Calculated properties

When Mg₄STe₄Zn [P1, No. 1] is calculated with PBEsol, the hole effective mass (harmonic mean over directions) is 0.450 m_e and the median energy of optical transitions is 4.892 eV.
We ran PBEsol on AsIr₂SbTe₂ [P2₁, No. 4] and found that its hole effective mass (harmonic mean over directions) is 0.294 m_e and its energy relative to the composition-weighted average of IrAsTe and IrSbTe in their Pca21 forms is 22.42 meV/atom.
We ran GAM on ordered PbS₀.₂Te₀.₈ [C2/m, No. 12] (remark: doubtful) and found that its hole effective mass (harmonic mean over directions) is 0.150 m_e.
When SnC5Si2 [I-4] is calculated with GFN1-xTB (tight binding), the hole effective mass (harmonic mean over directions) is 0.773 m_e, the isotropic shear modulus μ (Hill approximation) is 148.7 GPa, the modulus of elasticity (Hill average) is 370.2 GPa, the elastic stiffness constant C11 is 372.9 GPa, the elastic stiffness constant C12 is 178.3 GPa and the elastic stiffness constant C13 is 169.8 GPa.
We ran PBEsol on CdSiTe₄Tl₂ [I4̄2m, No. 121] and found that its hole effective mass (harmonic mean over directions) is 0.381 m_e.
When AlCuSTe [Cc, No. 9] is calculated with vdW-DF-cx, the hole effective mass (harmonic mean over directions) is 0.382 m_e.
We ran vdW-DF-cx on lithiotantite (LiO₈Ta₃) (remark: doubtful) and found that its hole effective mass (harmonic mean over directions) is 2.048 m_e.
When Rb2PdBr2ClI [Amm2] is calculated with r2SCAN (remark: doubtful), the hole effective mass (harmonic mean over directions) is 2.455 m_e.
We ran PBEsol on GaInO₈V₂ [P2, No. 3] and found that its hole effective mass (harmonic mean over directions) is 1.106 m_e and its energy relative to the composition-weighted average of InVO₄ and GaVO₄ in their P2/c forms is 13.70 meV/atom.
We ran HSE06 on Bi₄Cs₄HgRb₄Zn [C2/m, No. 12] (remark: doubtful) and found that its hole effective mass (harmonic mean over directions) is 1.210 m_e.
We ran r2SCAN on KReClF5 [I4mm] (remark: doubtful) and found that its hole effective mass (harmonic mean over directions) is 5.679 m_e.
We ran PBEsol on Cu₂MgS₂SiTe₂ [Pmn2₁, No. 31] and found that its hole effective mass (harmonic mean over directions) is 0.692 m_e and its energy relative to the composition-weighted average of MgCu₂SiS₄ and MgCu₂SiTe₄ in their Pmn21 forms is 44.47 meV/atom.
We ran optB88-vdW on KO₃Ta [Amm2, No. 38] (remark: doubtful) and found that its hole effective mass (harmonic mean over directions) is 1.445 m_e.
When CdCl₂FK [P2₁/m, No. 11] is calculated with r2SCAN (remark: doubtful), the hole effective mass (harmonic mean over directions) is 1.336 m_e.
When GeInTe₃ [P3̄1m, No. 162] is calculated with r²SCAN+rVV10 (remark: doubtful), the hole effective mass (harmonic mean over directions) is 0.287 m_e.
We ran LDA on Hg₂S₂Se₅Te₃Zn₈ [C2, No. 5] and found that its hole effective mass (harmonic mean over directions) is 0.170 m_e and its energy relative to the composition-weighted average of HgZn₄SSe₄ and HgZn₄STe₄ in their I4̄m2 forms is 11.79 meV/atom.
We ran r2SCAN on B₂Cu₂HgSe₈Zn₃ [C2, No. 5] and found that its hole effective mass (harmonic mean over directions) is 0.288 m_e and its energy relative to the composition-weighted average of CuHg₂BSe₄ and CuZn₂BSe₄ in their I4̄ forms is 0.118 meV/atom.
When MgZn5STe3Se2 [Pm] is calculated with PBEsol, the hole effective mass (harmonic mean over directions) is 0.230 m_e and the energy relative to the composition-weighted average of MgZn₅SSe₅ and MgZn₅STe₅ in their Pm forms is 18.67 meV/atom.
We ran rev-vdW-DF2 on ordered Cd₀.₂₅Hg₀.₇₅O [Pm, No. 6] and found that its hole effective mass (harmonic mean over directions) is 1.298 m_e and its median energy of optical transitions is 4.251 eV.
When Na₄SSe₃Sr₂ [Cm, No. 8] is calculated with r2SCAN, the hole effective mass (harmonic mean over directions) is 0.801 m_e and the energy relative to the composition-weighted average of SrNa₂S₂ and SrNa₂Se₂ in their P3̄m1 forms is 4.143 meV/atom.
We ran PBEsol on As₇BiSe₁₂ [Pm, No. 6] and found that its hole effective mass (harmonic mean over directions) is 0.339 m_e.
We ran r2SCAN on MgAgInSe2S [Cm] and found that its hole effective mass (harmonic mean over directions) is 0.900 m_e, its isotropic shear modulus μ (Hill approximation) is 15.18 GPa, its modulus of elasticity (Hill average) is 41.57 GPa, its energy relative to the composition-weighted average of MgAgInSe₃ and MgAgInS₃ in their Cm forms is 11.83 meV/atom, its νH is 0.369 and its aggregate compressional wave velocity VP is 3.979 km s⁻¹.
We ran PBEsol on BiC₆N₁₂Y₃ [R3, No. 146] and found that its hole effective mass (harmonic mean over directions) is 3.095 m_e and its energy relative to the composition-weighted average of Y₂C₃N₆ and Bi₂C₃N₆ in their R3̄c forms is -0.303 meV/atom.
When BrI [Cmcm, No. 63] is calculated with TASK, the hole effective mass (harmonic mean over directions) is 1.400 m_e.
We ran optB86b-vdW on an isolated sheet of Bi₂GeS₄ [R3̄m, No. 166] (1 layer) and found that its hole effective mass (harmonic mean over directions) is 0.923 m_e.
When AlGa₃InP₅ [Cm, No. 8] is calculated with HSE06, the hole effective mass (harmonic mean over directions) is 0.248 m_e and the energy relative to the composition-weighted average of In₂Ga₃P₅ and Al₂Ga₃P₅ in their Imm2 forms is 2.277 meV/atom.
When GaIn₃Se₃Te [Pm, No. 6] is calculated with rev-vdW-DF2 (remark: doubtful: the gap is so narrow that the bands may be inverted), the hole effective mass (harmonic mean over directions) is 0.076 m_e.
When Pb₆SSe₃Te₂ [C2/m, No. 12] is calculated with LDA (remark: doubtful), the hole effective mass (harmonic mean over directions) is 0.113 m_e.
When an isolated sheet of HfS₂ [R3̄m, No. 166] (4 layers) is calculated with rVV10, the hole effective mass (harmonic mean over directions) is 2.075 m_e.
When BaNb₂O₆ [Pbam, No. 55] is calculated with r2SCAN (remark: doubtful), the hole effective mass (harmonic mean over directions) is 1.875 m_e.
When As₂STe₂ [C2/m, No. 12] is calculated with r²SCAN+D4 (remark: doubtful: the gap is so narrow that the bands may be inverted), the hole effective mass (harmonic mean over directions) is 0.120 m_e.
We ran r2SCAN on Al3B2As5 [Imm2] and found that its hole effective mass (harmonic mean over directions) is 0.228 m_e.